{"formula": "Mo3Hf3C2N4", "sg": "P3m1, No. 156", "case": "under biaxial strain of +0.75% in the (11-20) plane", "xc": "LDA", "(11-20) out-of-plane strain [%]": -0.531}
{"formula": "TiTa2C3", "sg": "P-3m1, No. 164", "case": "under biaxial strain of -0.75% in the (11-20) plane", "xc": "PBE", "(11-20) out-of-plane strain [%]": 0.441}